At the r²SCAN+rVV10 + harmonic transition-state theory on rescaled rev-vdW-DF2 geometries and vibrations level, outward diffusion of O at the Ni-terminated δ-Ni2Si(100) surface (axes b < a < c, the most weakly bound atom of an adsorbed layer of 5.7 O atoms/nm² (3 per cell), with the others left on the surface, from its most stable site 2.15 to 4.3 Å deep to that up to 2.15 Å deep) (remark: not checked against measurements; a whole plane shifted sideways, so it may depend on the slab's size) shows a log₁₀[k(200 °C)/s⁻¹] of -1.2, a log₁₀[k(300 °C)/s⁻¹] of 1.2 and a log₁₀[k(400 °C)/s⁻¹] of 2.8.
According to transition-state theory on r²SCAN+rVV10, the reaction Al-N + H2 → Al-H + H-N of one molecule with one Al-N bond in AlN with an amorphous structure (for one 1.97 Å Al–N linkage taken as typical, its attacked Al having 4 bonds to N and its outgoing N bridging 4 Al at 89°, 107° and 112° to the linkage) (remark: not checked against measurements; a learned potential made the glass; other bonds change too; may be several orders of magnitude too high; the search is unsure in glasses with a metal; leaves out any barrier to the bond's final parting; no tunnelling or back reaction) has a lg k at 25 °C (rate constant k in s⁻¹, reactant molecule already beside the bond) of -7.2 and a common logarithm of the rate per bond in s⁻¹ at sorption equilibrium with 1 bar of gas at 25 °C of -36.9.
According to transition-state theory on ωB97M(2)//PBE0-D3(BJ) with Lindemann falloff, the gas-phase reaction Ti(CH3CH(CH3)O)4 → TiH(CH3CH(CH3)O)3 + CH3C(CH3)O (remark: the same calculation in ωB97M-V missed its lab check on main-group rates; the saddle lies below the separated products) has a common logarithm of the gas-phase rate coefficient in s⁻¹ at 300 °C, N2 pressure 100 Pa of -4.0.
According to transition-state theory on PBE0-D3(BJ) with Lindemann falloff, the gas-phase reaction AlH2(iPr-amd) → AlH(CH3CH(CH3)NC(CH2)NCH(CH3)CH3) + H2 (iPr-amd: N,N'-diisopropylacetamidinate) (remark: the same calculation in ωB97M-V missed its lab check on main-group rates) has a common logarithm of the gas-phase rate coefficient in s⁻¹ at 300 °C, N2 pressure 100 Pa of -7.0.
At the transition-state theory on r²SCAN-D4//PBE0-D3(BJ) with Lindemann falloff level, the gas-phase reaction Al(Me-amd)(CH3)2 → Al(CH3NC(CH2)NCH3)(CH3) + CH4 (Me-amd: N,N'-dimethylacetamidinate) (remark: the same calculation in ωB97M-V missed its lab check on main-group rates) shows a common logarithm of the gas-phase rate coefficient in s⁻¹ at 300 °C, N2 pressure 100 Pa of -10.2.
According to transition-state theory on r²SCAN+rVV10, the reaction Si-CH3 + H2O → Si-OH + CH4 of one molecule with one Si-CH3 bond in hydrogenated amorphous silicon carbonitride (SiCN:H) with 39% H (modelled as Si36N22C28H54) (at one 1.86 Å bond picked for a low transition state, with the attacked Si bonded to 3 N and 1 C, and the leaving C to 3 H and 1 Si at angles of 109°, 112° and 113° to the bond) (remark: not checked against measurements; the glass is a bond-switching model; may be several orders of magnitude too high; no tunnelling or back reaction) has a lg k at 25 °C (rate constant k in s⁻¹, reactant molecule already beside the bond) of -18.7 and a common logarithm of the rate per bond in s⁻¹ at sorption equilibrium with 1 bar of gas at 25 °C of -19.1.
At the r²SCAN+rVV10 + harmonic transition-state theory on rescaled rev-vdW-DF2 geometries and vibrations level, outward diffusion of N at the Ni/Si-terminated NiSi(111) surface (axes b < a < c, the most weakly bound atom of an adsorbed layer of 5.2 N atoms/nm² (4 per cell), with the others left on the surface, from its most stable site 2.15 to 4.3 Å deep to that up to 2.15 Å deep) (remark: not checked against measurements; the layer reconstructs the surface, and other reconstructions may be lower) shows a log₁₀[k(200 °C)/s⁻¹] of 2.7, a log₁₀[k(300 °C)/s⁻¹] of 4.5 and a log₁₀[k(400 °C)/s⁻¹] of 5.8.
At the rev-vdW-DF2 + harmonic transition-state theory level, inward diffusion of O at the ferromagnetic Co(0001) surface (O coverage 2.1 atoms/nm², from the most stable surface site to the most stable subsurface site up to 2.15 Å deep) shows a log₁₀[k(200 °C)/s⁻¹] of -14.7, a log₁₀[k(300 °C)/s⁻¹] of -9.9 and a log₁₀[k(400 °C)/s⁻¹] of -6.5.
According to rev-vdW-DF2 + harmonic transition-state theory, inward diffusion of O at the Si-terminated tetragonal MoSi2(112) surface (the most weakly bound atom of an adsorbed layer of 4.8 O atoms/nm² (4 per cell), with the others left on the surface, from its most stable site on the surface to that up to 2.15 Å deep) (remark: not checked against measurements; a lower route may have been missed) has a log₁₀[k(200 °C)/s⁻¹] of -13.9, a log₁₀[k(300 °C)/s⁻¹] of -9.2 and a log₁₀[k(400 °C)/s⁻¹] of -5.9.
At the rev-vdW-DF2 + harmonic transition-state theory level, near-surface outward diffusion of atomic B in the Al-terminated RuAl(100) slab (1.4 B/nm², most stable site at 2.15–4.3 Å depth → most stable site at depth ≤ 2.15 Å) (remark: not checked against measurements) shows a log₁₀[k(200 °C)/s⁻¹] of 2.1, a log₁₀[k(300 °C)/s⁻¹] of 4.0 and a log₁₀[k(400 °C)/s⁻¹] of 5.4.
According to r²SCAN+rVV10 + harmonic transition-state theory on rescaled rev-vdW-DF2 geometries and vibrations, near-surface outward diffusion of atomic F in the Si-terminated CoSi2(111) slab (F_sub → F_ads between lowest-energy sites, starting depth ≤ 2.58 Å, weakest-bound of 2 adatoms per cell (4.0 nm⁻²), the rest coadsorbed) (remark: not checked against measurements; the thin clean slab is slightly more stable with its upper planes slid; metastable, as a structure with a displaced host atom lies lower) has a log₁₀[k(200 °C)/s⁻¹] of 1.3, a log₁₀[k(300 °C)/s⁻¹] of 3.4 and a log₁₀[k(400 °C)/s⁻¹] of 4.8.
At the rev-vdW-DF2 + harmonic transition-state theory level, outward diffusion of C at the Si-terminated NiSi2(111) surface (2.0 C atoms/nm², from its most stable site up to 2.58 Å deep to that on the surface) (remark: not checked against measurements) shows a log₁₀[k(200 °C)/s⁻¹] of 9.3, a log₁₀[k(300 °C)/s⁻¹] of 9.9 and a log₁₀[k(400 °C)/s⁻¹] of 10.4.